an adatom of Sc on free-standing monolayer 2H-MoSe2 by dielectric-dependent range-separated hybrid r²SCAN => q at EF = E_VBM + Eg/2 1 e, largest stable q (signed) 2 e, most negative stable charge state -1 e
an adatom of Al on the S face on free-standing monolayer MoSSe (Janus 2H) by r²SCAN+rVV10 => q at EF = E_VBM + Eg/2 1 e
Ru on Te's site in free-standing monolayer 2H-MoTe2 by r²SCAN+rVV10 => q at EF = E_VBM + Eg/2 0.00 e
an adatom of W on free-standing monolayer WS2 (2H) under 4% biaxial tension by HSE06 (remark: a further charge may be stable; a charge is only barely stable) => q at EF = E_VBM + Eg/2 0.00 e, largest stable q (signed) 1 e, most negative stable charge state 0.00 e
Pt_S in free-standing monolayer 1T-HfS2 by HSE06 => q at EF = E_VBM + Eg/2 0.00 e, largest stable q (signed) 2 e, most negative stable charge state 0.00 e
intralayer interstitial Ti_i in unsupported monolayer TiS3 by rev-vdW-DF2 => q at EF = E_VBM + Eg/2 1 e
O on N's site beside O on N's site in free-standing monolayer h-BN by HSE06 (remark: a charge is only barely stable) => q at EF = E_VBM + Eg/2 0.00 e, largest stable q (signed) 2 e, most negative stable charge state -1 e
Ni adatom on free-standing monolayer GeS (puckered) by r²SCAN+rVV10 => q at EF = E_VBM + Eg/2 0.00 e
Ta_S in free-standing monolayer 2H-MoS2 by dielectric-dependent range-separated hybrid r²SCAN => q at EF = E_VBM + Eg/2 1 e, largest stable q (signed) 1 e, most negative stable charge state -1 e